DFT results

Task: estimate the LAK on r2SCAN geometries result for a Zn atom (bonded to 3 O; to 4 O without the defect; 2.47 Å from the defect) at an O vacancy (charge 0; the missing O was bonded to 1 In, 1 Ga and 2 Zn; nearest metals Zn at 1.8 Å, Ga at 1.9 Å, In at 2.0 Å, Zn at 2.5 Å and Zn at 3.7 Å) in amorphous InGaZnO₄ cooled from the melt at 270 K/ps (remark: such values missed their lab check; a learned potential made the glass).
Answer: quadrupole coupling C_Q of ⁶⁷Zn 43.8 MHz

Q: What does DD-RSH-CAM give for a Cuᵢ center in lead zirconate titanate 50/50 (Pb₂ZrTiO₆) (space group No. 160) (remark: this charge state isn't settled)?
A: The distance from the Cu atom to its nearest neighbour, O (charge +3) is 1.86 Å, the distance from the Cu atom to its nearest neighbour, O (charge +2) is 1.95 Å, the distance from the Cu atom to its nearest neighbour, O (charge +1) is 2.11 Å and the distance from the Cu atom to its nearest neighbour, O (charge -1) is 1.94 Å.